According to LDA, K3Sb (space group P63/mmc) has an incompressibility of 17 GPa.
According to PET-OMat-S (machine-learned potential), Ni3Co3FeMn (space group P-4m2, no. 115) has an incompressibility of 168 GPa.
At the SevenNet-0 (machine-learned potential) level, Zr4GeAlC2 (space group P-6m2, no. 187) shows an incompressibility of 121 GPa.
According to PET-OMat-S (machine-learned potential), MnKAs (space group P4/nmm, no. 129) has an incompressibility of 16 GPa.